Calculated properties

With vdW-DF3-opt2, we obtain for BeHgS2 [P-4m2] a lowest optical phonon at the zone centre (negative if imaginary) of 58.14 cm⁻¹. With PBEsol, we obtain for CaZn₂SSe₂ [I4̄m2] a lowest optical phonon at the zone centre (negative if imaginary) of 35.62 cm⁻¹, a mean electronic relative permittivity of 5.902 and a long-wavelength refractive index (mean over directions) of 2.429. With PBEsol, we obtain for BaSnSSe [Pmm2] a lowest optical phonon at the zone centre (negative if imaginary) of -64.46 cm⁻¹. Calculations on LiInSSe [I212121] (-3% uniaxial strain along [100]) with r²SCAN yield a lowest optical phonon at the zone centre (negative if imaginary) of 75.26 cm⁻¹, a mean electronic relative permittivity of 5.055 and a long-wavelength refractive index (mean over directions) of 2.248.